First-principles data

According to r2SCAN+D3(BJ), Sn3S5Te (space group P31m) has a polycrystalline shear modulus in the Voigt-Reuss-Hill approximation of 20.14 GPa, a VRH Young's modulus of 49.98 GPa, an elastic stiffness c11 of 119.0 GPa, an elastic stiffness c12 of 32.52 GPa and an elastic stiffness c13 of 11.69 GPa.
According to PET-MAD-S 1.6 (machine-learned potential), ordered W1.5Mo0.5Si (space group #42) has a polycrystalline shear modulus in the Voigt-Reuss-Hill approximation of 129.6 GPa, a VRH Young's modulus of 330.1 GPa, a VRH Poisson's ratio of 0.274, a v_L (polycrystal) of 5.539 km/s, a transverse sound velocity v_t of the polycrystalline aggregate of 3.092 km/s and an elastic-constant Debye temperature T_D of 421.6 K.
According to MACE-MPA-0 (machine-learned potential), U2PdC2 (space group I4/mmm) has a polycrystalline shear modulus in the Voigt-Reuss-Hill approximation of 62.21 GPa, a VRH Young's modulus of 164.5 GPa, an elastic stiffness c11 of 227.4 GPa, an elastic stiffness c12 of 130.7 GPa, an elastic stiffness c13 of 107.5 GPa and an elastic stiffness c33 of 238.3 GPa.
According to SevenNet-0 (machine-learned potential), Co2Ni5Pt5 (space group #12) has a polycrystalline shear modulus in the Voigt-Reuss-Hill approximation of 67.42 GPa, a VRH Young's modulus of 184.1 GPa, a VRH Poisson's ratio of 0.365, a v_L (polycrystal) of 4.626 km/s, a transverse sound velocity v_t of the polycrystalline aggregate of 2.134 km/s and an elastic-constant Debye temperature T_D of 304.7 K.
At the GGA-PBEsol level, BaCuPTe4 (space group #82) shows a polycrystalline shear modulus in the Voigt-Reuss-Hill approximation of 7.71 GPa, a VRH Young's modulus of 20.96 GPa, an elastic stiffness c11 of 42.91 GPa, an elastic stiffness c12 of 20.61 GPa, an elastic stiffness c13 of 21.27 GPa and an elastic stiffness c33 of 24.00 GPa.
According to GGA-PBEsol, F6IrNaRb (space group #149) has a polycrystalline shear modulus in the Voigt-Reuss-Hill approximation of 8.71 GPa, a VRH Young's modulus of 23.11 GPa, an elastic stiffness c11 of 35.95 GPa, an elastic stiffness c12 of 20.07 GPa, an elastic stiffness c13 of 16.18 GPa and an elastic stiffness c33 of 26.53 GPa.
At the SevenNet-l3i5+D3(BJ) (machine-learned potential) level, Sc2SSe2 (space group R3m) shows a polycrystalline shear modulus in the Voigt-Reuss-Hill approximation of 21.24 GPa, a VRH Young's modulus of 55.26 GPa, an elastic stiffness c11 of 97.20 GPa, an elastic stiffness c12 of 34.76 GPa, an elastic stiffness c13 of 24.08 GPa and an elastic stiffness c33 of 66.16 GPa.
At the PET-MAD-S 1.6 (machine-learned potential) level, F6IRb (space group #166) shows a polycrystalline shear modulus in the Voigt-Reuss-Hill approximation of 9.94 GPa, a VRH Young's modulus of 25.09 GPa, an elastic stiffness c11 of 39.72 GPa, an elastic stiffness c12 of 13.56 GPa, an elastic stiffness c13 of 4.88 GPa and an elastic stiffness c33 of 33.85 GPa.
According to SevenNet-0 (machine-learned potential), Hg4Se2Te3Zn (space group #160) has a polycrystalline shear modulus in the Voigt-Reuss-Hill approximation of 8.61 GPa, a VRH Young's modulus of 23.95 GPa, an elastic stiffness c11 of 46.56 GPa, an elastic stiffness c12 of 29.14 GPa, an elastic stiffness c13 of 29.29 GPa and an elastic stiffness c33 of 61.52 GPa.
At the GAM level, antiperovskite OSnSr3 shows a polycrystalline shear modulus in the Voigt-Reuss-Hill approximation of 30.04 GPa, a VRH Young's modulus of 71.02 GPa, an elastic stiffness c11 of 66.08 GPa, an elastic stiffness c12 of 22.80 GPa, an elastic stiffness c44 of 37.42 GPa and a VRH Poisson's ratio of 0.182.
According to PET-OMat-S (machine-learned potential), As2EuLaPd2 (space group #164) has a polycrystalline shear modulus in the Voigt-Reuss-Hill approximation of 31.43 GPa, a VRH Young's modulus of 83.07 GPa, an elastic stiffness c11 of 150.8 GPa, an elastic stiffness c12 of 89.19 GPa, an elastic stiffness c13 of 45.37 GPa and an elastic stiffness c33 of 86.74 GPa.
At the SevenNet-l3i5 (machine-learned potential) level, F3O3Rb3Te (space group #146) shows a polycrystalline shear modulus in the Voigt-Reuss-Hill approximation of 11.66 GPa, a VRH Young's modulus of 30.97 GPa, an elastic stiffness c11 of 47.60 GPa, an elastic stiffness c12 of 26.80 GPa, an elastic stiffness c13 of 22.67 GPa and an elastic stiffness c33 of 34.98 GPa.
According to rev-vdW-DF2, BiSbSe2Te (space group #156) (keeping the InSbSe2Te lattice) has a polycrystalline shear modulus in the Voigt-Reuss-Hill approximation of 20.95 GPa, a VRH Young's modulus of 55.62 GPa, an elastic stiffness c11 of 84.39 GPa, an elastic stiffness c12 of 38.99 GPa and an elastic stiffness c13 of 39.53 GPa.
According to PET-OMAD-S (machine-learned potential), Mg3STe4Zn2 (space group #160) has a polycrystalline shear modulus in the Voigt-Reuss-Hill approximation of 13.95 GPa, a VRH Young's modulus of 37.61 GPa, an elastic stiffness c11 of 60.10 GPa, an elastic stiffness c12 of 30.90 GPa, an elastic stiffness c13 of 28.16 GPa and an elastic stiffness c33 of 77.63 GPa.
According to GGA-PBEsol, Hg6SSe2Te3 (space group #25) has a polycrystalline shear modulus in the Voigt-Reuss-Hill approximation of 12.95 GPa, a VRH Young's modulus of 35.60 GPa, a VRH Poisson's ratio of 0.374, a v_L (polycrystal) of 2.848 km/s, a transverse sound velocity v_t of the polycrystalline aggregate of 1.278 km/s and an elastic-constant Debye temperature T_D of 136.6 K.
According to MACE-MPA-0 (machine-learned potential), Al2LaO6Y (space group #44) has a polycrystalline shear modulus in the Voigt-Reuss-Hill approximation of 108.0 GPa, a VRH Young's modulus of 271.6 GPa, a VRH Poisson's ratio of 0.258, a v_L (polycrystal) of 7.564 km/s, a transverse sound velocity v_t of the polycrystalline aggregate of 4.320 km/s and an elastic-constant Debye temperature T_D of 645.7 K.
According to GFN1-xTB (tight binding), Al4As2GaP3 (space group #8) has a polycrystalline shear modulus in the Voigt-Reuss-Hill approximation of 34.72 GPa, a VRH Young's modulus of 88.86 GPa, a VRH Poisson's ratio of 0.280, an empirical-model Hv of 5.243 GPa, a v_L (polycrystal) of 5.948 km/s and a transverse sound velocity v_t of the polycrystalline aggregate of 3.290 km/s.
At the MACE-MPA-0 (machine-learned potential) level, CoPdNiSi6 (space group P3m1) shows a polycrystalline shear modulus in the Voigt-Reuss-Hill approximation of 43.34 GPa, a VRH Young's modulus of 119.7 GPa, an elastic stiffness c11 of 220.4 GPa, an elastic stiffness c12 of 131.4 GPa, an elastic stiffness c13 of 142.7 GPa and an elastic stiffness c33 of 241.8 GPa.
At the MACE-MPA-0 (machine-learned potential) level, NScTi2 (space group #194) shows a polycrystalline shear modulus in the Voigt-Reuss-Hill approximation of 55.97 GPa, a VRH Young's modulus of 146.2 GPa, an elastic stiffness c11 of 255.1 GPa, an elastic stiffness c12 of 82.86 GPa, an elastic stiffness c13 of 55.80 GPa and an elastic stiffness c33 of 232.4 GPa.
According to PET-OMAD-S (machine-learned potential), GaN8Sc6Y (space group #5) has a polycrystalline shear modulus in the Voigt-Reuss-Hill approximation of 134.1 GPa, a VRH Young's modulus of 326.6 GPa, a VRH Poisson's ratio of 0.218, a v_L (polycrystal) of 8.684 km/s, a transverse sound velocity v_t of the polycrystalline aggregate of 5.214 km/s and an elastic-constant Debye temperature T_D of 763.5 K.
According to MACE-MPA-0 (machine-learned potential), K3OsS4 (space group #139) (remark: doubtful: it relaxed to a cell whose proportions differ from the given one's by over 8%) has a polycrystalline shear modulus in the Voigt-Reuss-Hill approximation of 9.20 GPa, a VRH Young's modulus of 24.12 GPa, an elastic stiffness c11 of 44.43 GPa, an elastic stiffness c12 of 26.71 GPa, an elastic stiffness c13 of 12.14 GPa and an elastic stiffness c33 of 21.46 GPa.
According to MACE-MPA-0 (machine-learned potential), CrGa6Zn6 (space group #12) has a polycrystalline shear modulus in the Voigt-Reuss-Hill approximation of 18.46 GPa, a VRH Young's modulus of 50.41 GPa, a VRH Poisson's ratio of 0.365, a v_L (polycrystal) of 3.603 km/s, a transverse sound velocity v_t of the polycrystalline aggregate of 1.660 km/s and an elastic-constant Debye temperature T_D of 218.9 K.
According to PET-OMat-S (machine-learned potential), AgCu3Zn4 (space group #123) has a polycrystalline shear modulus in the Voigt-Reuss-Hill approximation of 27.35 GPa, a VRH Young's modulus of 75.47 GPa, an elastic stiffness c11 of 142.0 GPa, an elastic stiffness c12 of 67.84 GPa, an elastic stiffness c13 of 102.5 GPa and an elastic stiffness c33 of 110.2 GPa.
According to MACE-MPA-0 (machine-learned potential), GaTi5 (space group #65) (keeping the Ti5Sn lattice) has a polycrystalline shear modulus in the Voigt-Reuss-Hill approximation of 30.12 GPa, a VRH Young's modulus of 81.21 GPa, a VRH Poisson's ratio of 0.348, a v_L (polycrystal) of 5.187 km/s, a transverse sound velocity v_t of the polycrystalline aggregate of 2.504 km/s and an elastic-constant Debye temperature T_D of 320.9 K.